Computed values

crystal  system  method  remark  result
pair of neutral Xe and W atoms in vacuum  lowest-lying state found, central collision (b = 0), energy in the centre-of-mass frame  scalar-relativistic MP2  not checked against measurements  distance of closest approach at 300 eV 1.015 Å; distance of closest approach at 1000 eV 0.755 Å
pair of neutral Se and Y atoms in vacuum  lowest-lying state found, central collision (b = 0), energy in the centre-of-mass frame  scalar-relativistic ωB97M-V  not checked against measurements  distance of closest approach at 1 eV 1.862 Å; distance of closest approach at 3 eV 1.799 Å; distance of closest approach at 10 eV 1.650 Å; distance of closest approach at 30 eV 1.428 Å; distance of closest approach at 100 eV 1.131 Å; distance of closest approach at 300 eV 0.864 Å
pair of neutral V and La atoms in vacuum  lowest-lying state found, central collision (b = 0), energy in the centre-of-mass frame  scalar-relativistic ωB97M-V  not checked against measurements  distance of closest approach at 1 eV 1.820 Å; distance of closest approach at 3 eV 1.723 Å; distance of closest approach at 10 eV 1.557 Å; distance of closest approach at 30 eV 1.352 Å; distance of closest approach at 100 eV 1.090 Å; distance of closest approach at 300 eV 0.856 Å
pair of neutral Ti and Re atoms in vacuum  lowest-lying state found, central collision (b = 0), energy in the centre-of-mass frame  scalar-relativistic MP2  not checked against measurements; lacks spin-orbit coupling, which matters here; far from CCSD(T), as second order isn't enough  distance of closest approach at 1 eV 1.469 Å; distance of closest approach at 3 eV 1.440 Å; distance of closest approach at 10 eV 1.366 Å; distance of closest approach at 30 eV 1.236 Å